DFT results

r2SCAN+rVV10 run on InZn₂LiS₄ (space group I-42m, no. 121), (110) slab finished: γ_surf = 0.68 J m⁻²
r2SCAN run on Cs₂Te₅ (space group Cmcm, no. 63), (010) slab finished: γ_surf = 0.12 J m⁻²